PBEsol ΔSCF on r2SCAN+rVV10 geometries gives a surface O atom (bonded to Si, and to In of the adsorbate; 0.4 Å below the adsorbate-free surface's top heavy atom) beside the adsorbed product of the step In-O-H* + HfCl4 → In-O-HfCl3* + HCl (earlier: InMe3 binds at O-H and loses Me as CH4, then H2O replaces the grafted group's Me with OH, releasing CH4 (twice)) on α-cristobalite SiO2(101) surface with 4.9 single silanol groups per nm² (θ = 0.61 nm⁻²) (remark: its lab check passed, but had no case like this; the product may have lower forms) a core-level O 1s binding energy (from the vacuum level of the adsorbate-free surface, calibrated to one measured line) of 536.65 eV and a core-level O 1s binding-energy shift (relative to the substrate's own line) of -1.29 eV.
r2SCAN ΔSCF on r2SCAN+rVV10 geometries gives a surface O atom (bonded to 2 Hf; accepting an H bond from O; 0.3 Å below the surface's top heavy atom; one of 4 alike) of hydroxylated monoclinic HfO2 (001) facet with 7.6 μ-OH groups per nm² (remark: its lab check passed, but had no case like this) a core-level O 1s binding energy (from the vacuum level, calibrated to one measured line) of 534.67 eV, a core-level O 1s binding-energy shift (relative to the substrate's own line) of -0.63 eV, an initial-state part of the O 1s shift (relative to the substrate's own line) of -0.76 eV and a final-state (screening) part of the O 1s shift (relative to the substrate's own line) of 0.13 eV.